| compound | space group | method | bulk modulus [GPa] |
|---|---|---|---|
| Zn-Ga-Sn compound ZnGa2Sn2 | P4/mbm | r2SCAN | 54 |
| Ca2CuGa3Al4 | P-4m2 | r2SCAN | 69 |
| BaPd4Pt | Cmmm | r2SCAN | 121 |
| ScMg2Ag | Cmcm | r2SCAN | 59 |
| Rb2Na2IrO4 | P21/c | r2SCAN | 48 |
| Ba6Rh2Pd | P-31m | r2SCAN | 21 |
| Ba-Cu-Ga compound BaCu2Ga | P6_3/mmc | r2SCAN | 56 |
| CaIrGaAl | C2/m | r2SCAN | 63 |